With DFT-HSE06, we obtain for substitutional Mo on the vanadium site (next to 12 V and 2 Zn) in ZnV8 [I4/mmm, no. 139] (1 out of 24) (remark: doubtful: the cells may differ in a second way, such as a distortion that only some of them made, so their differences needn't come from the stated change) a density of states within about 0.4 eV of the Fermi energy of 0.786 states/eV per atom.
With r²SCAN+D3(BJ)-ATM, we obtain for Sr6N2OF3 [C2/m, no. 12] a density of states within about 0.4 eV of the Fermi energy of 0.256 states/eV per atom.
Calculations on substitutional Ru on the Ta site in PdTa2S6 [C2/m, no. 12] (1 out of 6) with HSE06+D3(BJ) yield a density of states within about 0.4 eV of the Fermi energy of 0.114 states/eV per atom.
With DFT-PBEsol, we obtain for substitutional As on the P site in Cu5PdBaP2 [P4/mmm, no. 123] (1 out of 8) a density of states within about 0.4 eV of the Fermi energy of 0.373 states/eV per atom.
Calculations on a neutral C interstitial in Y5C [R-3m, no. 166] (supercell size: 24 atoms) with DFT (LDA) yield a density of states within about 0.4 eV of the Fermi energy of 1.195 states/eV per atom.
Calculations on substitutional W on the Mo site in Fe3MoHf2 [R-3m, no. 166] (1 out of 4) with DFT-PBEsol (remark: not the ground state) yield a density of states within about 0.4 eV of the Fermi energy of 1.053 states/eV per atom, a near-EF spin polarization of -16.90 %, a total spin magnetic moment of the cell of 6.162 μ_B and a highest spin magnetic moment among all atomic sites of 0.683 μ_B.
Calculations on substitutional Cu on the Ag site in Ag2Au [I4/mmm, no. 139] (1 out of 18) with MVS yield a density of states within about 0.4 eV of the Fermi energy of 0.273 states/eV per atom.
Calculations on substitutional Sb on the S site (next to 1 Nb and 2 Ta) in WNb2TaS8 [Pmm2, no. 25] (1 out of 16) with DFT-HSE06 yield a density of states within about 0.4 eV of the Fermi energy of 0.336 states/eV per atom.
With GW (G0W0@PBEsol), we obtain for InAu [Pm-3m] a density of states within about 0.4 eV of the Fermi energy of 0.394 states/eV per atom.
With DFT-PBEsol, we obtain for substitutional W on the Pu site in fcc PuH2 (1 out of 8) (remark: not the ground state) a density of states within about 0.4 eV of the Fermi energy of 1.546 states/eV per atom, a near-EF spin polarization of 85.63 %, a total spin magnetic moment of the cell of 39.78 μ_B and a highest spin magnetic moment among all atomic sites of 4.304 μ_B.
Calculations on Al2Y6O [Fm-3m, no. 225] with DFT-HSE06 yield a density of states within about 0.4 eV of the Fermi energy of 0.745 states/eV per atom, a Hill-averaged shear modulus GH of 40.74 GPa, a VRH Young's modulus of 101.0 GPa, an elastic modulus C11 of 109.1 GPa, an elastic modulus C12 of 42.66 GPa and an elastic modulus C44 of 46.71 GPa.
Calculations on substitutional Pb on the Sn site in SnAg7 [Fm-3m, no. 225] (1 out of 4) with rev-vdW-DF2 (remark: doubtful) yield a density of states within about 0.4 eV of the Fermi energy of 0.299 states/eV per atom.
Calculations on MoW5Ta2N8 [P1, no. 1] with DFT-HSE06 yield a density of states within about 0.4 eV of the Fermi energy of 0.369 states/eV per atom.
With HSEsol, we obtain for a neutral Al-site vacancy in AlFe4Si3 [P4/mmm, no. 123] (supercell size: 32 atoms) a density of states within about 0.4 eV of the Fermi energy of 0.254 states/eV per atom.
With BEEF-vdW, we obtain for substitutional Au on the Ir site in Ni2RhIr [I-4m2, no. 119] (1 out of 9) a density of states within about 0.4 eV of the Fermi energy of 1.552 states/eV per atom.
With r²SCAN+D3(BJ), we obtain for O substituting for N (site 1 of 2) in Y5TiN6 [C2/m] (1 in 18) a density of states within about 0.4 eV of the Fermi energy of 0.206 states/eV per atom.